Calculated properties

According to r2SCAN, intermetallic ScSn$_{2}$ (I4$_{1}$/amd) has a λ$_{ep}$ of 0.52, a partial λ of the lowest three phonon branches relative to λ$_{tot}$ of 12 %, a T$_{c}$ of 1.1 K, an anisotropic superconducting transition temperature of 1.3 K, a McMillan superconducting critical temperature of 1.3 K and an Allen-Dynes superconducting critical temperature of 1.3 K.